formula, symmetry, theory, remark, result
Cd2ZnMgF8, Immm, DFT-PBEsol, doubtful, hole effective mass (harmonic mean over directions) 2.286 m0
Sc3AlInN5, Imm2, DFT-PBEsol, -, hole effective mass (harmonic mean over directions) 0.467 m0; ΔH_mix relative to Sc3In2N5 (Immm) and Sc3Al2N5 (Immm) 34.92 meV/atom